Simulation summary

AlGaPd2Sr [P4/nmm] / r2SCAN / worst-axis ρ0λ 37.2 ×10⁻¹⁶ Ω m²
NiCa2SrBa [P4/mmm] / r2SCAN / mean atomic volume 40 A^3/atom